DFT results

r2SCAN+D3(BJ)-ATM gives Ti3Ga in I4/mmm, no. 139 a density of states within about 0.2 eV of the Fermi level of 0.843 states/eV per atom and a mean Fermi velocity of 2.719 10⁵ m/s.
r2SCAN+SOC predicts that Sc2Te in I4/mmm, no. 139 (biaxial ε_∥ = -1.5%, (001) plane) has a density of states within about 0.2 eV of the Fermi level of 0.849 states/eV per atom, an energy relative to the unstrained cell of 4.617 meV/atom and a mean in-plane stress, positive in tension of -2.206 GPa.
HSE06 predicts that Rb in Im-3m has a density of states within about 0.2 eV of the Fermi level of 0.760 states/eV per atom and a mean Fermi velocity of 8.964 10⁵ m/s.
r2SCAN+SOC gives W2Ru2CN in Imm2, no. 44 (in the unit cell of Ti2Ru2CN) a density of states within about 0.2 eV of the Fermi level of 0.594 states/eV per atom.
r2SCAN+rVV10 gives MgAgAs in P4/nmm, no. 129 a density of states within about 0.2 eV of the Fermi level of 0.037 states/eV per atom.
WC gives Sc2AlGa in Fm-3m, no. 225 a density of states within about 0.2 eV of the Fermi level of 0.430 states/eV per atom and a mean Fermi velocity of 3.109 10⁵ m/s.
LAK gives GeSi3 in R-3 (+0.5% biaxial strain in the (0001) plane) a density of states within about 0.2 eV of the Fermi level of 0.033 states/eV per atom.
PBEsol gives SnSiC in P-3m1, no. 164 a density of states within about 0.2 eV of the Fermi level of 0.136 states/eV per atom, a shear modulus (Hill average) of 46.10 GPa, a Young's modulus (Hill average) of 119.4 GPa, an elastic constant C11 of 181.3 GPa, an elastic constant C12 of 40.66 GPa and an elastic constant C13 of 51.69 GPa.
HSE06 predicts that SrRhGe3 in I4mm, no. 107 (pressure: 2.5 GPa) has a density of states within about 0.2 eV of the Fermi level of 0.274 states/eV per atom.
PBEsol predicts that SbAlNP in P222_1, no. 17 (in the unit cell of GaAlNP) has a density of states within about 0.2 eV of the Fermi level of 0.169 states/eV per atom.
PBEsol+SOC predicts that CSi3Ge4 in P3m1 has a density of states within about 0.2 eV of the Fermi level of 0.102 states/eV per atom.
r2SCAN predicts that Co5Al in Cmmm, no. 65 has a density of states within about 0.2 eV of the Fermi level of 0.588 states/eV per atom, a spin polarisation near the Fermi level of -51.17 % and a largest spin moment on one atom of 1.793 μB.